Computed values

With rev-vdW-DF2, we obtain for TaF5/Al-terminated Al3Ta(110) with an H precoverage of 17.2 nm⁻² (lateral cell area: 1.4 nm²) (remark: the surface itself rearranges; the search may have missed a lower arrangement of the layer; may include a further rebuilding of the surface) a shortest bond from adsorbate F to surface Al of 1.86 Å and a longest Ta-F bond length within the adsorbate of 2.08 Å.